When *CH2NH2 → *CHNH2 + *H on the Hf/N-terminated HfN(100) facet is calculated with harmonic transition-state theory on rev-vdW-DF2 (remark: this method missed its lab check on barriers; the program warned about an electronic state), the log10 of the forward rate constant in s⁻¹ (200 °C) is -1.3, the log10 of the forward rate constant in s⁻¹ (300 °C) is 1.3, the log10 of the forward rate constant in s⁻¹ (400 °C) is 3.2 and the log10 of the backward rate constant in s⁻¹ (300 °C, per site at unit coverages) is 9.5. We ran harmonic transition-state theory on RPBE//rev-vdW-DF2 on Ir(hfac)(CO)2* → Ir(CO)2* + hfac* on the Ir(211) surface (hfac: hexafluoroacetylacetonate) and found that its log10 of the forward rate constant in s⁻¹ (200 °C) is 12.2, its log10 of the forward rate constant in s⁻¹ (300 °C) is 12.4, its log10 of the forward rate constant in s⁻¹ (400 °C) is 12.5, its log10 of the backward rate constant in s⁻¹ (300 °C, per site at unit coverages) is 2.0 and its log10 of the reaction probability per collision from the gas (300 °C) is 0.0.